{"compound": "the fourth transition state in the aqueous oxidation of the Ge-Te bond of GeH2(OH)-TeGeH3 (a cluster model of GeTe) by H2O2", "system": "3 further explicit waters, etchant at 1 mol/L, multistep oxidation; at this point: 2 H transfers", "method": "B3LYP-D4/C-PCM", "distance between the central Ge and the leaving Te [Å]": 2.669, "magnitude of the unstable-mode frequency [cm^-1]": 187}